Calculated properties

Q: What does DFT (r2SCAN) give for a (111) slab of tetragonal titania in P42/mnm, #136 (rutile-type structure, 15.3 Å slab, relaxed in the 1×1 cell, a corrugated cut whose sides interlock by 0.24 Å, with O outermost on both sides, on one of the slab's two faces, for the outermost O atom) (remark: may depend on the slab's thickness; the clean faces are a reconstruction, which may need heat to form)?
A: The shortest O-Ti interatomic distance, lower of 2 distinct values is 1.605 angstrom and the shortest O-Ti interatomic distance, higher of 2 distinct values is 1.812 angstrom.